DFT results

Crystal  Space group  System  Method  Remark  Result
Sn4Pt  Ccce  +3% uniaxial deformation along [001]  PBE  doubtful: the k-mesh, or the interpolation on it, may be too coarse  total energy per atom referenced to zero strain 6.035 meV per atom; uniaxial stress σ (positive in tension) 2.772 GPa
SnVS4  P-3m1  using the VSnSe4 cell parameters  PBE+D3(BJ)  -  D(E) averaged from about 0.4 eV below to about 0.4 eV above EF 0.506 states/eV per atom; spin polarisation of the electronic states near the Fermi level 84.93 %; maximum site-projected spin moment 1.300 μ_B
TiMo3N4  P-6m2  +1.6% uniaxial strain along [11-20]  MACE-MPA-0 (machine-learned potential)  -  total energy per atom referenced to zero strain 3.582 meV per atom; uniaxial stress σ (positive in tension) 7.189 GPa
InBNSb  P3m1  (0001) biaxial strain, ε = -1.2%  LDA  -  D(E) averaged from about 0.2 eV below to about 0.2 eV above EF 0.126 states/eV per atom; total energy per atom referenced to zero strain 4.135 meV per atom; mean in-plane stress σ∥ (positive = tensile) -3.115 GPa